Simulation summary

With PET-OMat-S (machine-learned potential), we obtain for VMnIrRh (Pmmm) (+4.5% biaxial strain in the (001) plane) a volume of 14.0 Å³/atom.